- rhombohedral PbGeTe2 in R3m: hybrid DFT (HSE06) calculated band gap 1.11 eV
- Li5(HF2)F4 in C2: hybrid DFT (HSE06) calculated band gap 10.19 eV
- tetragonal Ni7Li2Si3 in I4/mmm: DFT-LDA calculated band gap 0.00 eV
- hexagonal ZnTiN2 (zinc titanium nitride) in P6_3mc: hybrid DFT (HSE06) calculated band gap 2.07 eV
- norsethite barium magnesium carbonate in R-3c: hybrid DFT (HSE06) calculated band gap 6.28 eV
- orthorhombic AgNa3O2 in Ibam: hybrid DFT (HSE06) calculated band gap 2.28 eV
- cubic Cu16Mg6Si7 in Fm-3m: r2SCAN+rVV10 calculated band gap 0.00 eV
- SrMn2NiAs2 in P2/c: DFT (r2SCAN) calculated band gap 0.00 eV
- elpasolite VNaK2F6: DFT (r2SCAN) calculated band gap 1.00 eV
- orthorhombic AlBe2CN in Pnma: DFT (r2SCAN) calculated band gap 1.63 eV
- orthorhombic perovskite LTON in Imma: hybrid DFT (HSE06) calculated band gap 2.07 eV
- TlSe-type thallium indium sulfide: hybrid DFT (HSE06) calculated band gap 1.53 eV [expt.: TlInS2 (C2/c): band gap 2.2 eV (indirect)]
- orthorhombic Cd2NaKP2 in Pnnm: DFT (r2SCAN) calculated band gap 0.60 eV
- C-type aluminium metaphosphate: DD-r2SCANH calculated band gap 10.57 eV
- cubic Sr4GeSb4 in P-43n: DFT (r2SCAN) calculated band gap 0.49 eV
- CsSr2ReO6 in P21/m: hybrid DFT (HSE06) calculated band gap 3.16 eV
- Tl5V2Cl9 in F222: r2SCAN+rVV10 calculated band gap 1.59 eV
- rhombohedral BaHfF6 (barium hexafluorohafnate) in R-3: hybrid DFT (HSE06) calculated band gap 9.76 eV
- monoclinic Cd2Sr3As4 in C2/m: hybrid DFT (HSE06) calculated band gap 0.00 eV
- rhombohedral Hf2CoSbTe2 in R3m: hybrid DFT (HSE06) calculated band gap 0.48 eV
- MnSbO4 in Cmmm: r2SCAN+rVV10 calculated band gap 1.44 eV
- magnesite (magnesium carbonate) in R-3c: DD-r2SCANH calculated band gap 9.84 eV
- hexagonal W2NbCsSe6 in P-62m: hybrid DFT (HSE06) calculated band gap 1.58 eV
- cubic WTi in Fd-3m: DFT (r2SCAN) calculated band gap 0.00 eV
- triclinic AgCs2PS4 in P-1: hybrid DFT (HSE06) calculated band gap 3.45 eV
- half-Heusler BiRhHf: hybrid DFT (HSE06) calculated band gap 0.84 eV
- tetragonal Pt4Sr2Si in I-4: DFT (r2SCAN) calculated band gap 0.00 eV
- anti-Ruddlesden-Popper Ba4Sb2O in I4/mmm: hybrid DFT (HSE06) calculated band gap 1.18 eV
- Ti2Ni2InSb in R3m: DFT (r2SCAN) calculated band gap 0.00 eV
- rhombohedral TiNa2TeO6 in R3: hybrid DFT (HSE06) calculated band gap 4.49 eV
- trigonal Bi2Ca2Ba in P-3m1: r2SCANh calculated band gap 1.86 eV
- Cs2BaEuI6 in P21/c: DFT (PBE) calculated band gap 1.32 eV